First-principles data

| Compound | Space group | Case | Functional | Remark | Result |
|---|---|---|---|---|---|
| m-phase Hf₀.₅Zr₀.₅O₂ (P21/c) containing lanthanum at 6.25% and tantalum at 6.25% of all cations | - | unstressed, disorder represented by a single Hf₁₄Zr₁₄La₂Ta₂O₆₄ quasirandom cell | r2SCAN+rVV10 | - | La effective coordination number 6.7; mean interatomic distance from La to its bonded neighbors 2.352 Å; Hf effective coordination number 6.6; mean interatomic distance from Hf to its bonded neighbors 2.129 Å; Zr effective coordination number 6.7; mean interatomic distance from Zr to its bonded neighbors 2.143 Å |
| InGaZnO₄ (amorphous, low density, 5.53 g/cm³) | - | In atom (bonded to 4 O; to 5 O without the defect; 2.51 Å from the defect) at an O vacancy holding one H (charge -1; as H on metal; the missing O was bonded to 4 In; nearest metals In at 1.9 Å, In at 2.0 Å, In at 2.5 Å, In at 2.7 Å and Ga at 3.6 Å) | HSE06 on r2SCAN geometries | such values missed their lab check, which had only other elements; a learned potential made the glass; metals trap two of the electrons, and in HSE06 such forms are almost never as stable as charge +1; includes a lasting rearrangement of the glass | C_Q (e²qQ/h) of ¹¹⁵In 289 MHz |
| rutile TiO2 with 1 Be for Ti and 2 F for O in 8 formula units | - | lowest arrangement found, stress-free, space group Cm | r2SCAN+rVV10 | not checked against measurements | calculated VBM–CBM gap 2.6 eV |
| a single Rh adatom on Ru(0001), with a full layer of H in fcc hollows | - | - | r2SCAN+rVV10 | this method missed its lab check on barriers; it has partly or wholly broken a bond of the surface | surface migration energy by the hopping mechanism, easiest direction 0.431 eV |
| IrH(PF₃)₂* dissociation to Ir(PF₃)₂* + H* on Si-terminated IrSi(011) (cell axes ordered b < a < c) | - | - | RPBE//rev-vdW-DF2 | this method puts whole depositions too far uphill | surface reaction energy ΔE, each adsorbate in its own cell 0.20 eV |
| amorphous indium-gallium oxide (1:5 In:Ga) | - | O atom (bonded to 1 In and 2 Ga; 3.32 Å from the defect) at interstitial H (charge -1; as a hydroxyl; nearest metals Ga at 2.5 Å, In at 2.6 Å, Ga at 2.7 Å, Ga at 3.0 Å and Ga at 3.1 Å) | r2SCAN meta-GGA | such values missed their lab check; a learned potential made the glass; metals trap two of the electrons, and in HSE06 such forms are almost never as stable as charge +1 | ¹⁷O quadrupole coupling constant (C_Q) 4.42 MHz; quadrupolar asymmetry parameter ηQ 0.82 |
| NH₂/NH-terminated amorphous Si₃N₄ (4.3 NH₂/nm², 4.3 NH/nm²) | - | MoCl5 adsorbed on a full inhibitor layer of benzoic acid (bound by PhCOOH + NH2* → C7H5O2* + NH3; 4.3 per nm²), less one molecule per cell,, A = 1.16 nm² per cell | transition-state theory on optB88-vdW//r2SCAN+rVV10 | not checked against measurements; one patch of a glass that a learned potential made; the slab has a lower form; with estimated vibrations | Arrhenius E_des for intact molecular desorption at 400 °C 0.70 eV; lg(k_des/s⁻¹), molecular desorption, T = 250 °C 9.7; lg(k_des/s⁻¹), molecular desorption, T = 400 °C 11.3; lg(k_des/s⁻¹), molecular desorption, T = 550 °C 12.2 |
| quartz (SiO₂) | P3₂21, #154 | interstitial Fe atom, overall spin moment 3 μB when the defect charge is -1, 2 μB when it is -2, metastable arrangement when it is -2 | HISS | one vibration describes it poorly; from an extrapolated curve; such values missed their lab check | mean number of phonons emitted (Huang–Rhys factor) on relaxing in charge state -2 from the charge -1 geometry 92 |
| an adlayer of atomic F on Pt(111) | - | 1.29 nm² cell | optB88-vdW//rev-vdW-DF2 | - | average formation energy per adsorbate at a coverage of 14.8 nm⁻², relative to gas-phase F₂ -1.74 eV; average formation energy per adsorbate at a coverage of 17.1 nm⁻², relative to gas-phase F₂ -1.45 eV; average formation energy per adsorbate at a coverage of 17.9 nm⁻², relative to gas-phase F₂ -1.35 eV |
| Si–N scission by H2O (aq, H₃PO₄-assisted) at corner Si(OH)-NH of cage Si₄(NH)₆ (Si3N4 cluster model, H at other corners) | - | 1 M etchant, 3 more waters treated explicitly, associative channel | PBE0-D3(BJ)/SMD//B3LYP-D4 | this method missed its lab check | Gibbs free energy change for forming the third intermediate (adduct) from the isolated reactants at 25 °C -13.9 kJ mol⁻¹; ΔG_TS4 relative to the sum of the isolated reactants (transfer of 2 H, T = 25 °C) -17.7 kJ mol⁻¹; free energy ΔG of the fourth reaction intermediate referenced to infinitely separated reactants (adduct, 25 °C) -26.3 kJ mol⁻¹; relative Gibbs energy of intermediate 5 (adduct, 25 °C, separated reactants = 0) -21.1 kJ mol⁻¹; relative Gibbs energy of the post-reaction complex (25 °C, separated reactants as zero) -114.9 kJ mol⁻¹ |
| freestanding anatase (I41/amd) TiO₂ (100) slab with 8 cation layers | - | (2×1) cell, 4 HF(ads)/72 Å² on each side | PBEsol on r2SCAN+rVV10 geometries | not checked against measurements; sensitive to the arrangement of H | magnitude of the vacuum potential step across the slab 0.00 eV |
| PtSi | Pnma, #62 | single Si self-diffusion hop by the vacancy mechanism, 2.86 Å hop along (-0.36, -0.5, -0.17) in fractional coordinates | RPBE | not checked against measurements; the crystal distorts easily, so it may depend on the cell | migration barrier 0.95 eV |
| the gas-phase dissociative ionization e⁻ + NHBr → NH + Br⁺ + 2 e⁻ | - | - | PBE0-D3(BJ)//ωB97X-D3(BJ) | not checked against measurements | thermochemical threshold at 0 K 13.99 eV |
| gaseous AlMe2(SiCl3) | - | name: dimethyl(trichlorosilyl)aluminium | CCSD(T)//ωB97X-D3(BJ) | not checked against measurements | IP_vert 9.58 eV; adiabatic ionization energy (rearranged cation) 8.48 eV; EA (vertical) 0.45 eV; AEA 1.13 eV; VDE (anion) 1.95 eV |
| amorphous In-Ga-Zn oxide (In:Ga:Zn = 2:1:1) | - | Zn atom (bonded to 5 O at 1.96 to 2.42 Å), defect-free, quenched sample 4 | LAK on r2SCAN geometries | such values missed their lab check; a learned potential made the glass | ⁶⁷Zn quadrupole coupling C_Q (eQV_zz/h) 34.6 MHz |
| wurtzite-structure AlN with 16.7% of its cation sites occupied by Y | - | (0001) epitaxial film, biaxial strain of +2%, alloy modelled by one Al₄₀Y₈N₄₈ SQS, spatially uniform P reversal passing through hexagonal BN-like layers | r2SCAN+rVV10 | - | transition-state cell volume normalized per cation site 21.25 Å3; axial ratio c/a of the saddle-point configuration 1.380; calculated VBM–CBM gap (at the transition state) 2.5 eV |
| W₅Si₃ | I4/mcm, #140 | substitutional Cl (Cl_W) in the off-centre configuration, the 16k W site | RPBE | not checked against measurements | E_f − E_f,min for Cl sites, W-rich limit bounded by zero native defect formation energy 0.05 eV; E_f − E_f,min for Cl sites, Si-rich limit bounded by zero native defect formation energy 0.00 eV; formation energy above that of the most favorable Cl site, for chemical potentials at the middle of their allowed range 0.00 eV |
| uncovered (111) face of iridium | - | Si atom (in C3H9Si; bonded to 3 C, and to Ir of the surface) of reacted SiMe3Cl (split into C3H9Si (on Ir) and Cl (on Ir)), adsorption density 0.98 nm⁻² | r2SCAN ΔSCF on r2SCAN+rVV10 geometries | its lab check passed, but had no case like this; other products may be lower | Si 2p3/2 binding energy (referenced to the Fermi level, calibrated to one measured line) 98.84 eV |
| non-crystalline Zr₂Al₂O₇ | - | reaction Al-O + NH3 → Al-NH2 + H-O of one molecule with one Al-O bond, 3-bond average, typical sites | r2SCAN on r2SCAN+rVV10 geometries | barely checked against measurements; a learned potential made the glass; probably about 0.2 eV too low, to judge by coupled cluster on molecules; the search is unsure in glasses with a metal; at some sites the attacked bond doesn't fully break; at some sites it includes a lasting rearrangement of the glass | TS energy (relative to the isolated molecule and bare glass) 2.84 eV |
| Co + Tc system (two neutral atoms in free space) | - | lowest state found, referenced to the free atoms | scalar-relativistic CCSD(T) | not checked against measurements | interatomic potential at 0.7 Å 536.5 eV; interatomic potential at 0.8 Å 299.5 eV; interatomic potential at 1 Å 103.2 eV; interatomic potential at 1.1 Å 61.06 eV; interatomic potential at 1.3 Å 19.89 eV; interatomic potential at 1.4 Å 10.88 eV |
| the reaction CH2NH* → CHNH* + H* on Al-terminated RuAl(100) | - | - | harmonic transition-state theory on RPBE//rev-vdW-DF2 | - | log10(kf/s⁻¹) at 200 °C 8.0; log10(kf/s⁻¹) at 300 °C 8.9; log10(kf/s⁻¹) at 400 °C 9.6; lg(k_rev/s⁻¹) at 300 °C, site-normalised, unit coverages 9.2; log10 of the probability of reaction per surface impingement from the gas at 300 °C 0.0 |
| 180° ferroelectric domain wall lying in the (213̄0) plane of wurtzite BN | - | an IDB* broken by a kink at every 2.5 cells, which steps forward by shifting these kinks along, with both directions across the polar axis strained by +2% | r2SCAN meta-GGA | not checked against measurements | domain wall energy density 833.8 mJ/m²; domain-wall sideways-motion barrier per unit area (entire wall advancing one step) 614.4 mJ/m²; domain-to-domain polarization change, ΔP 413.5 μC cm⁻² |
| cubic diamond (C) | - | substitutional F atom, net charge +2, 1 unpaired e⁻, 1E20 defects/cc, free-carrier scattering omitted | PBEsol (partly with r2SCAN force constants) + T-matrix and Boltzmann transport | the same calculation in r2SCAN missed its lab check on dopants that give free carriers; leaves out scattering by the defect's spin or reorientation; from a small supercell, whose images affect the defect strongly; rough, as a distortion around the defect is nearly unstable; rough, as it relaxed to another structure than r2SCAN's; that move may be an artifact of one k-point | mean defect-induced phonon scattering rate at 4 THz 3.9 ns⁻¹; mean defect-induced phonon scattering rate at 6 THz 6.0 ns⁻¹; mean defect-induced phonon scattering rate at 8 THz 73 ns⁻¹; mean defect-induced phonon scattering rate at 12 THz 67 ns⁻¹; mean defect-induced phonon scattering rate at 16 THz 170 ns⁻¹; mean defect-induced phonon scattering rate at 24 THz 110 ns⁻¹ |
| Hf₀.₅Zr₀.₅O₂ (polar orthorhombic Pca2₁) doped with La on 6.25% of the cation sublattice and charge-balanced by vacancies on 1.56% of O sites | - | in-plane cell vectors of the polar phase's (111) plane scaled by +2% biaxial strain, own orientation of lowest energy, one special quasi-random Hf₁₅Zr₁₅La₂O₆₃ cell | DFT (PBEsol) | not checked against measurements | energy difference from the polar Pca2_1 film, E − E_film(Pca2_1) 0.0 meV per formula unit |